At the G₀W₀@r²SCAN (with r²SCAN's spin-orbit coupling added) level, ordered Ge0.5Si0.5O2 (Cmmm, orthorhombic) shows a calculated min. direct gap (G0W0, incl. SOC) of 6.34 eV and a calculated difference between the direct and fundamental band gaps (G0W0+SOC) of 0.00 eV.
At the r2SCAN meta-GGA level, Na4 O5 Te1 (I4/m, tetragonal) shows a formation energy per atom of -1.63 eV atom⁻¹.
At the r²SCAN+rVV10 level, the strontium gallium bismuth antimonide Sr11GaBi6Sb3 (Iba2, orthorhombic) shows a net spin moment of 0.00 μB per atom.
According to r2SCAN meta-GGA, Li5 Sb4 Si1 (P4/m, tetragonal) has a volume of 20.1 Å³ per atom.
At the r²SCAN+U level, the gallium vanadium oxide Ga2V3O8 (C2/c, monoclinic) shows a modulus of rigidity (G) of 71 GPa and a Young's modulus E of 186 GPa.
According to HSE06 hybrid DFT, Ga4Al2Sb5As (P3m1) has a calculated minimum vertical gap between the valence and conduction bands of 0.58 eV.
At the r2SCAN meta-GGA level, the magnesium indium telluride MgIn6Te7 (R-3, rhombohedral) shows a formation energy per atom of -0.47 eV atom⁻¹.
According to r2SCAN meta-GGA, the dysprosium aluminum boride DyAlB4 (Cmmm, orthorhombic) has an electrical resistivity of a square nanowire 8 nm wide at 300 K (r2SCAN) of 17.5 μΩ·cm.
At the r2SCAN meta-GGA level, intermetallic Rh3Sn2Bi (P-62m, hexagonal) shows a bulk modulus B of 141 GPa.
According to DD-RSH-CAM with spin-orbit coupling, As2 Ba1 O6 (P-31m, trigonal) has a calculated difference between the lowest direct and fundamental band gaps (E_dir − E_g) in DD-RSH-CAM of 0.25 eV.
At the r²SCAN+U level, the niobium molybdenum oxide NbMoO4 (P-42_1m, tetragonal) shows a theoretical density of 5.83 g/cm3 and an E_compound − E_competing phases of 17 meV per atom.
At the r2SCAN meta-GGA level, Ag1 Al4 Ba4 O15 Y3 (Cmc2_1, orthorhombic) shows a theoretical density of 5.64 g/cm3, an E_compound − E_competing phases of 74 meV per atom and an atomisation energy per atom of 6.15 eV atom⁻¹.
At the r2SCAN meta-GGA level, the molybdenum manganese germanide Mo2Mn3Ge3 (P6_3/mcm, hexagonal) shows a bulk modulus B of 145 GPa.
According to Boltzmann equation in r²SCAN+U, the magnesium cobalt chromium oxide MgCoCr4O8 (F-43m, cubic) (temperature: 300) (remark: without scattering by spins) has an average lattice thermal conductivity at 300 K (r2SCAN+U) of 49.3 W/mK, a lattice thermal conductivity along the least conductive direction at 300 K (BTE, r2SCAN+U) of 49.33 W/mK and a r2SCAN+U Boltzmann-transport phonon thermal conductivity anisotropy factor (highest/lowest direction) at T = 300 K of 1.00.
According to PBE0, the actinium zirconium niobium oxide AcZrNbO6 (P312, trigonal) has a calculated band-gap energy of 6.15 eV.
According to r2SCAN meta-GGA, the (11-20) surface of Be1 Ga4 Mn2 Mo3 O16 Zn1 (P3m1, trigonal) has a surface energy γ of 1.38 J/m².
According to HSE06 hybrid DFT, ordered Al2Ge0.5Si0.5Te (P3m1, trigonal) has a calculated minimum vertical gap between the valence and conduction bands of 0.59 eV.
At the r2SCAN meta-GGA level, the (2 0 -1) surface of platinum gallium oxide Pt2Ga2O7 (C2/m, monoclinic) shows a surface energy γ of 0.99 J/m².
At the Boltzmann equation in PET-MAD, on a structure that the potential relaxed and DFT didn't, with N's mass set to 1 level, w-indium mononitride (temperature: 300, mass of: N, mass: 1.0) (remark: without scattering by electrons) shows a lattice thermal conductivity along the b axis at 300 K from the Boltzmann transport equation using a machine-learning potential with the atomic mass of one element changed of 122.06 W/mK and a phonon thermal conductivity in the c direction at 300 K from the Boltzmann transport equation using a machine-learned interatomic potential, with one element's mass altered of 149.67 W/mK.
At the r²SCAN's bands fitted to HSE06's (with spin-orbit coupling) level, Cu2O (Pn-3m) shows an E_g used (HSE06+SOC, < 0 for band overlap) of 1.92 eV.
According to r²SCAN+rVV10, La2 Po1 Te3 (P-4m2, tetragonal) has a volume of 32.6 Å³ per atom.
At the r2SCAN meta-GGA level, intermetallic Zr2Mo3Al (P6_3/mmc, hexagonal) shows a net spin moment of 0.00 μB per atom.
At the r²SCAN+rVV10, from the Fermi surface level, the titanium niobium sulfide TiNbS4 (P-3m1, trigonal) shows an average plasma frequency of 3.08 eV.
According to r2SCAN meta-GGA, the (01-12) surface of NaTaO3 (R3c) (remark: may be polar) has a surface energy γ of 1.18 J/m².